Calculations on triclinic KMn(SeO4)2 (P-1, triclinic) with r²SCAN and HSE06 yield an electronic contribution to the dielectric constant of 2.93, an ε_ion of 4.49, a refraction index of 1.71, a double refraction of 0.144, an electronic zero-frequency reflectivity R(0) of 0.069 and a high-frequency polarizability α∞ of 16.6 Å³ per formula unit.
Calculations on holes in kesterite Ag2ZnSnS4 with r²SCAN+SOC (remark: The undoped crystal's own electrons and holes change the coefficient by 10 μV/K or more up to 10¹⁸ per cm³ at 900 K, and the second set's often at heavier doping and lower temperature too. Those values hang on the gap, and on giving electrons and holes the same relaxation time. r2SCAN usually makes a gap too narrow. HSE06 gives these bands a gap of 1.63 eV) yield a peak τ-scaled power factor σS²/τ at room temperature of 11 ×10¹⁰ W/(m K² s), a peak τ-scaled power factor σS²/τ at 600 K of 31 ×10¹⁰ W/(m K² s) and a peak τ-scaled power factor σS²/τ at 900 K of 47 ×10¹⁰ W/(m K² s).
Calculations on InAlN2 (Pna21) with r2SCAN meta-GGA yield a position of the strongest Raman peak of 592 cm⁻¹, a percentage share of the strongest Raman line in the spectrum's area of 38, a Raman efficiency of the strongest peak of 250 ×10⁻⁹ per cm per sr, a differential Raman cross section per unit volume summed over all lines of 650 ×10⁻⁹ per cm per sr and an average ion-clamped dielectric constant of 5.49.
With r2SCAN meta-GGA, we obtain for trigonal LaAl(PO4)2 (P-3, trigonal) (T = 300 K) a grain-interior phonon thermal conductivity parallel to a at 100 nm grain size of 3.2 W m-1 K-1, a b-axis lattice thermal conductivity of a single 100 nm grain of 3.2 W m-1 K-1 and a lattice thermal conductivity κL of an individual 100 nm crystallite along the c axis of 2.1 W m-1 K-1.